Computed values

| compound | space group | system | functional | WF [eV] |
|---|---|---|---|---|
| tetragonal LaPt2Si2 | P4/nmm, No. 129 | (100) surface plane | r2SCAN | 3.98 |
| orthorhombic HfSi (hafnium monosilicide) | Cmcm, No. 63 | (010) surface plane | r2SCAN | 4.51 |
| Th3InC2 | P63/mmc | (10-12) surface | r2SCAN | 3.10 |
| C15 YIr2 | - | (331) surface plane | PBEsol | 3.72 |
| GaSb2Te | P4/mmm | (001) surface | r2SCAN+rVV10 | 4.52 |
| LaRhGe3 | I4mm | (110) surface | r2SCAN | 3.96 |
| tetragonal YZr2Ga | P4/mmm, No. 123 | (110) surface plane | r2SCAN+rVV10 | 2.91 |
| tetragonal TbAg8Al4 | I4/mmm, No. 139 | (001) surface plane | r2SCAN | 4.00 |
| LiSnTe2 | C2/c | (24-1) surface | r2SCAN | 4.80 |
| ScZr2Co | Pnma | (121) surface, no spin | r2SCAN | 3.25 |
| orthorhombic AgSn2Se3 | Immm, No. 71 | (112) surface plane | r2SCAN+rVV10 | 4.78 |
| orthorhombic YCu6Al6 | Immm, No. 71 | (100) surface plane | r2SCAN | 4.20 |
| orthorhombic TiWB | Cmcm, No. 63 | (150) surface plane | r2SCAN | 4.76 |
| monoclinic ScHf3S6 | C2/m, No. 12 | (001) surface plane | r2SCAN+rVV10 | 3.52 |
| tetragonal Er2CoAl4Ge2 | I4/mmm, No. 139 | (001) surface plane, no spin | r2SCAN | 2.77 |
| tetragonal Hf2In | I4/mcm, No. 140 | (321) surface plane | r2SCAN+rVV10 | 4.01 |
| Ca2Cu | Pnma | (001) surface | r2SCAN+rVV10 | 2.95 |
| L12 Pt3Pb | Pm-3m, No. 221 | (211) surface plane | r2SCAN | 4.60 |
| orthorhombic Ac4GeTe3 | Cmmm, No. 65 | (201) surface plane | r2SCAN | 2.57 |
| zinc blende gallium bismide | F-43m, No. 216 | (100) surface plane | r2SCAN | 4.28 |
| orthorhombic Ta2V3Si3 | Ibam, No. 72 | (211) surface plane | r2SCAN | 4.38 |
| tetragonal Hf4GaP | P4/mcc, No. 124 | (001) surface plane | r2SCAN+rVV10 | 4.40 |
| hexagonal NaTl (sodium thallide) | P63/mmc, No. 194 | (10-11) surface plane | r2SCAN+rVV10 | 2.86 |
| GdFe2SiC | Cmcm | (110) surface | r2SCAN | 2.81 |